First-principles data

## Ti_Ni substitutional defect at the (111) twin boundary of MnP-type NiSi, 0.88 solute atoms/nm²
RPBE results
remark: not checked against measurements
minimum E$_{seg}$ with respect to an equivalent bulk NiSi site (negative if bound): -1.31 eV